Calculated properties

crystal & symmetry & case & functional & remark & result \\
\hline
trigonal Ir2In3 & No. 164 & (0001) face, 16.5 Å film & DFT-r2SCAN & - & DOS near EF (about ±0.2 eV) 0.507 states/eV per atom \\
hexagonal MnCo3 & No. 187 & - & DFT-r2SCAN & doubtful & formation energy from the elements 0.10 eV atom⁻¹ \\
cubic Ti6Al2N & No. 225 & Hf_Ti, 1 in 24 & DFT-r2SCAN & doubtful: the cells may differ in a second way, such as a distortion that only some of them made, so their differences needn't come from the stated change & DOS near EF (about ±0.4 eV) 0.951 states/eV per atom \\
orthorhombic Cu2GeSe3 & - & P_Cu, 1 in 10 & DFT-r2SCAN & - & substitution energy 2.66 eV \\